DFT results

Within r2SCAN, N substituting for O, with H added, near the a-Al2O3/a-InGaZn4O7 interface (d_int = 6.4 Å (in a-InGaZn4O7, from interface #1)) (remark: one site in one model; includes a wider rearrangement of the stack; not checked against measurements) is found to have an E_bind (> 0 if bound) relative to interstitial H 6.9 Å into amorphous InGaZn4O7, EF at VBM (a-InGaZn4O7) of -0.53 eV, a H binding energy relative to interstitial H 6.9 Å into a-InGaZn4O7, positive if bound, EF at midgap of a-InGaZn4O7 of 0.28 eV and an Eb (positive if bound) vs. interstitial H 6.9 Å into amorphous InGaZn4O7, EF at the conduction band minimum of amorphous InGaZn4O7 of 0.28 eV.